{"formula": "Al8InSr5", "sg": "R-3m", "case": "Ba substituting for Sr (18-fold site), 1 out of 20", "xc": "HSE12", "density of states within about 0.4 eV of the Fermi level [states/eV per atom]": 0.340}